Computed values

Pca2_1 Hf0.5Zr0.5O2 (111) slab in vacuum (6 cation layers), polar axis c, Hf and Zr in alternate planes, 1×2 cell, with 2 × (OH⁻ added on the positive face and H⁺ added on the negative face), doped with 2 La for Hf and 1 O vacancy per 91 Å² cell, dopants in the outermost cation layer at the polarization's negative face by PBEsol on r2SCAN+rVV10 geometries (remark: the same calculation in r2SCAN+rVV10 missed its lab check; includes a lasting rearrangement of the host) → segregation energy from the film's middle (negative if favorable) -1.686 eV per La